First-principles data

crystal & case & method & remark & heat of reaction ΔH at 298 K [kJ mol⁻¹] \\
\hline
gas-phase reaction CoCp(CO) + SiH(OSiH3)3 → CoH(Si(OSiH3)3)Cp(CO) & second reactant: a molecular model of a hydride; surface modeled: silica & PW6B95-D3(BJ)//ωB97X-D3(BJ) & not checked against measurements; the bond is only partly broken in the product & -72.5 \\